DFT results

monoclinic KLaSiTe4 (space group P21, no. 4); r2SCAN+rVV10; DOS effective mass m_d* of the conduction band: 2.4 m0; CB effective density of states at 300 K: 9.4e+19 cm^-3; energy of the next conduction band above the lowest one: 0.19 eV; hole effective mass: 0.65 m0; hole density-of-states effective mass: 1.4 m0; hole effective density of states (Nv) at 300 K: 4.2e+19 cm^-3
NaMnBrCl2 (space group Cmcm); r2SCAN+U; DOS effective mass m_d* of the conduction band: 3.8 m0; CB effective density of states at 300 K: 1.9e+20 cm^-3; energy difference from the first conduction band to the next with the same spin: 0.20 eV; hole effective mass: 1.5 m0; hole density-of-states effective mass: 4.7 m0; hole effective density of states (Nv) at 300 K: 2.6e+20 cm^-3
rhombohedral CoZrF6 (space group R-3, no. 148); r2SCAN+U; DOS effective mass m_d* of the conduction band: 15 m0; CB effective density of states at 300 K: 1.5e+21 cm^-3; energy difference from the first conduction band to the next with the same spin: 0.78 eV; hole effective mass: 48 m0; hole density-of-states effective mass: 29 m0; hole effective density of states (Nv) at 300 K: 4e+21 cm^-3
orthorhombic NaMg2(SeO3)2(OH) (space group Pnma, no. 62); r2SCAN; DOS effective mass m_d* of the conduction band: 2.5 m0; CB effective density of states at 300 K: 1e+20 cm^-3; energy of the next conduction band above the lowest one: 0.08 eV; hole effective mass: 9.5 m0; hole density-of-states effective mass: 12 m0; hole effective density of states (Nv) at 300 K: 1e+21 cm^-3
paulmooreite (Pb2As2O5); r2SCAN; DOS effective mass m_d* of the conduction band: 2.5 m0; CB effective density of states at 300 K: 1e+20 cm^-3; energy of the next conduction band above the lowest one: 0.00 eV; hole effective mass: 2.9 m0; hole density-of-states effective mass: 4.8 m0; hole effective density of states (Nv) at 300 K: 2.6e+20 cm^-3
monoclinic Rb2AmBr6 (space group C2/m, no. 12); r2SCAN+rVV10; DOS effective mass m_d* of the conduction band: 3.4 m0; CB effective density of states at 300 K: 1.5e+20 cm^-3; energy difference from the first conduction band to the next with the same spin: 0.05 eV; energy offset to the CBM of the other spin channel: 2.55 eV; hole effective mass: 1.9 m0; hole density-of-states effective mass: 1.7 m0
Cs3CoCl7 (space group P21/c); r2SCAN+U+rVV10; DOS effective mass m_d* of the conduction band: 3.7 m0; CB effective density of states at 300 K: 1.8e+20 cm^-3; energy difference from the first conduction band to the next with the same spin: 0.00 eV; energy offset to the CBM of the other spin channel: 1.12 eV; hole effective mass: 5.6 m0; hole density-of-states effective mass: 2.9 m0
monoclinic BaSnV2O8 (space group C2/m, no. 12); r2SCAN; DOS effective mass m_d* of the conduction band: 7.4 m0; CB effective density of states at 300 K: 5e+20 cm^-3; energy of the next conduction band above the lowest one: 0.37 eV; hole effective mass: 2.7 m0; hole density-of-states effective mass: 3.6 m0; hole effective density of states (Nv) at 300 K: 1.7e+20 cm^-3
PbCrO4 (space group P21/c); r2SCAN; DOS effective mass m_d* of the conduction band: 1.4 m0; CB effective density of states at 300 K: 4e+19 cm^-3; energy of the next conduction band above the lowest one: 0.30 eV; hole effective mass: 1.2 m0; hole density-of-states effective mass: 2.1 m0; hole effective density of states (Nv) at 300 K: 7.7e+19 cm^-3
monoclinic RbCoCrF6 (space group C2/m, no. 12); r2SCAN+U; DOS effective mass m_d* of the conduction band: 4.8 m0; CB effective density of states at 300 K: 2.6e+20 cm^-3; energy difference from the first conduction band to the next with the same spin: 0.62 eV; energy offset to the CBM of the other spin channel: 1.21 eV; hole effective mass: 29 m0; hole density-of-states effective mass: 15 m0
monoclinic Sr2OSe (space group P21/c, no. 14); r2SCAN+rVV10; DOS effective mass m_d* of the conduction band: 0.38 m0; CB effective density of states at 300 K: 5.8e+18 cm^-3; energy of the next conduction band above the lowest one: 0.42 eV; hole effective mass: 1.4 m0; hole density-of-states effective mass: 4.6 m0; hole effective density of states (Nv) at 300 K: 2.5e+20 cm^-3
InVSbO6 (space group C2/c); r2SCAN+U; DOS effective mass m_d* of the conduction band: 3.4 m0; CB effective density of states at 300 K: 1.6e+20 cm^-3; energy difference from the first conduction band to the next with the same spin: 0.04 eV; energy offset to the CBM of the other spin channel: 0.70 eV; hole effective mass: 6.0 m0; hole density-of-states effective mass: 5.8 m0
monoclinic CH6N2 (space group P21/c, no. 14); r2SCAN+rVV10; DOS effective mass m_d* of the conduction band: 1.9 m0; CB effective density of states at 300 K: 6.5e+19 cm^-3; energy of the next conduction band above the lowest one: 0.61 eV; hole effective mass: 2.7 m0; hole density-of-states effective mass: 5.4 m0; hole effective density of states (Nv) at 300 K: 3.1e+20 cm^-3
monoclinic Li4CoMnO6 (space group C2, no. 5); r2SCAN+U; DOS effective mass m_d* of the conduction band: 11 m0; CB effective density of states at 300 K: 9.6e+20 cm^-3; energy difference from the first conduction band to the next with the same spin: 0.16 eV; hole effective mass: 4.5 m0; hole density-of-states effective mass: 7.3 m0; hole effective density of states (Nv) at 300 K: 5e+20 cm^-3
BaTbAgS3 (space group C2/m); r2SCAN+rVV10; DOS effective mass m_d* of the conduction band: 0.49 m0; CB effective density of states at 300 K: 8.6e+18 cm^-3; energy of the next conduction band above the lowest one: 0.67 eV; hole effective mass: 0.74 m0; hole density-of-states effective mass: 1.2 m0; hole effective density of states (Nv) at 300 K: 3.4e+19 cm^-3
hexagonal CsUS3 (space group P63/mmc, no. 194); r2SCAN+rVV10; DOS effective mass m_d* of the conduction band: 20 m0; CB effective density of states at 300 K: 2.2e+21 cm^-3; energy difference from the first conduction band to the next with the same spin: 0.30 eV; hole density-of-states effective mass: 19 m0; hole effective density of states (Nv) at 300 K: 2.1e+21 cm^-3; spacing between the uppermost valence band and the next one of like spin: 0.11 eV
In3PaBr7 (space group Cm); r2SCAN+rVV10; DOS effective mass m_d* of the conduction band: 9.5 m0; CB effective density of states at 300 K: 7.4e+20 cm^-3; energy difference from the first conduction band to the next with the same spin: 0.00 eV; energy offset to the CBM of the other spin channel: 0.53 eV; hole density-of-states effective mass: 16 m0; hole effective density of states (Nv) at 300 K: 1.6e+21 cm^-3
orthorhombic K2NiP2 (space group Cmcm, no. 63); r2SCAN; DOS effective mass m_d* of the conduction band: 4.6 m0; CB effective density of states at 300 K: 2.5e+20 cm^-3; energy of the next conduction band above the lowest one: 0.00 eV; hole effective mass: 1.2 m0; hole density-of-states effective mass: 7.1 m0; hole effective density of states (Nv) at 300 K: 4.7e+20 cm^-3
cubic KI (space group Pm-3m, no. 221); r2SCAN+rVV10; DOS effective mass m_d* of the conduction band: 0.30 m0; CB effective density of states at 300 K: 4.1e+18 cm^-3; energy of the next conduction band above the lowest one: 0.98 eV; hole effective mass: 0.85 m0; hole density-of-states effective mass: 2.8 m0; hole effective density of states (Nv) at 300 K: 1.2e+20 cm^-3
periclase (MgO); r2SCAN; DOS effective mass m_d* of the conduction band: 0.37 m0; CB effective density of states at 300 K: 5.6e+18 cm^-3; hole effective mass: 2.2 m0; hole density-of-states effective mass: 5.0 m0; hole effective density of states (Nv) at 300 K: 2.8e+20 cm^-3; VB1–VB2 splitting: 0.00 eV
trigonal CaSn(PO4)2 (space group P-3, no. 147); r2SCAN; DOS effective mass m_d* of the conduction band: 0.61 m0; CB effective density of states at 300 K: 1.2e+19 cm^-3; energy of the next conduction band above the lowest one: 2.45 eV; hole effective mass: 3.8 m0; hole density-of-states effective mass: 11 m0; hole effective density of states (Nv) at 300 K: 8.7e+20 cm^-3
Ba2CuO2Br (space group R-3m); r2SCAN+rVV10; DOS effective mass m_d* of the conduction band: 2.4 m0; CB effective density of states at 300 K: 9.2e+19 cm^-3; energy of the next conduction band above the lowest one: 1.25 eV; hole effective mass: 12 m0; hole density-of-states effective mass: 22 m0; hole effective density of states (Nv) at 300 K: 2.5e+21 cm^-3
orthorhombic KY2AgS4 (space group Cmcm, no. 63); r2SCAN; DOS effective mass m_d* of the conduction band: 1.7 m0; CB effective density of states at 300 K: 5.6e+19 cm^-3; energy of the next conduction band above the lowest one: 0.00 eV; hole effective mass: 0.88 m0; hole density-of-states effective mass: 1.3 m0; hole effective density of states (Nv) at 300 K: 3.7e+19 cm^-3
NaBaInSe3 (space group Cmcm); r2SCAN+rVV10; DOS effective mass m_d* of the conduction band: 0.35 m0; CB effective density of states at 300 K: 5.1e+18 cm^-3; energy of the next conduction band above the lowest one: 0.25 eV; hole effective mass: 1.2 m0; hole density-of-states effective mass: 2.0 m0; hole effective density of states (Nv) at 300 K: 7e+19 cm^-3
monoclinic C4H6N8O8 (space group P21, no. 4); r2SCAN+rVV10; DOS effective mass m_d* of the conduction band: 19 m0; CB effective density of states at 300 K: 2e+21 cm^-3; energy of the next conduction band above the lowest one: 0.00 eV; hole effective mass: 7.1 m0; hole density-of-states effective mass: 8.4 m0; hole effective density of states (Nv) at 300 K: 6.1e+20 cm^-3
rhombohedral Na4BaSb2 (space group R-3m, no. 166); r2SCAN+rVV10; DOS effective mass m_d* of the conduction band: 0.86 m0; CB effective density of states at 300 K: 2e+19 cm^-3; energy of the next conduction band above the lowest one: 0.45 eV; hole effective mass: 0.71 m0; hole density-of-states effective mass: 2.0 m0; hole effective density of states (Nv) at 300 K: 7.3e+19 cm^-3
Sr3TeO4Br2 (space group Amm2); r2SCAN; DOS effective mass m_d* of the conduction band: 1.3 m0; CB effective density of states at 300 K: 3.7e+19 cm^-3; energy of the next conduction band above the lowest one: 0.37 eV; hole effective mass: 3.4 m0; hole density-of-states effective mass: 5.0 m0; hole effective density of states (Nv) at 300 K: 2.8e+20 cm^-3
monoclinic BaCrF4 (space group C2/m, no. 12); r2SCAN+U; DOS effective mass m_d* of the conduction band: 0.44 m0; CB effective density of states at 300 K: 7.3e+18 cm^-3; energy difference from the first conduction band to the next with the same spin: 1.53 eV; energy offset to the CBM of the other spin channel: 0.30 eV; hole effective mass: 11 m0; hole density-of-states effective mass: 6.5 m0
cubic Zr3PS3 (space group I4132, no. 214); r2SCAN; DOS effective mass m_d* of the conduction band: 3.5 m0; CB effective density of states at 300 K: 1.6e+20 cm^-3; energy of the next conduction band above the lowest one: 0.05 eV; hole effective mass: 0.55 m0; hole density-of-states effective mass: 3.3 m0; hole effective density of states (Nv) at 300 K: 1.5e+20 cm^-3
rhombohedral Ga3VO7 (space group R3m, no. 160); r2SCAN; DOS effective mass m_d* of the conduction band: 19 m0; CB effective density of states at 300 K: 2.1e+21 cm^-3; energy of the next conduction band above the lowest one: 0.00 eV; hole effective mass: 2.5 m0; hole density-of-states effective mass: 5.3 m0; hole effective density of states (Nv) at 300 K: 3.1e+20 cm^-3
LuNpO4 (space group P4/mmm); r2SCAN; DOS effective mass m_d* of the conduction band: 2.4 m0; CB effective density of states at 300 K: 9.4e+19 cm^-3; energy difference from the first conduction band to the next with the same spin: 0.82 eV; energy offset to the CBM of the other spin channel: 0.92 eV; hole effective mass: 5.2 m0; hole density-of-states effective mass: 5.1 m0
rucklidgeite (PbBi2Te4) (space group R-3m); r2SCAN+rVV10; DOS effective mass m_d* of the conduction band: 0.23 m0; CB effective density of states at 300 K: 2.7e+18 cm^-3; energy of the next conduction band above the lowest one: 0.24 eV; hole effective mass: 0.26 m0; hole density-of-states effective mass: 0.29 m0; hole effective density of states (Nv) at 300 K: 3.9e+18 cm^-3